First-principles data

| Crystal | Symmetry | Functional | net spin moment [Bohr magnetons per atom] |
|---|---|---|---|
| Li₂Fe(CO₃)₂ | P2₁/c, monoclinic | r2SCAN+U | 0.0 |